Calculated properties

HSE06-D3(BJ) on r2SCAN+rVV10 geometries predicts that a bilayer of α-In2Se3-type Ga2S3 (fourfold side down) on α-In2Se3-type Ga2S3 (fourfold side up) in AcBbA AcCbA stacking (sites lettered from the bottom, anions in capitals) (remark: not checked against measurements; sensitive to the layer spacing, which this method didn't relax) has an energy relative to AcBbA BaAcB stacking of 94.83 meV per unit cell.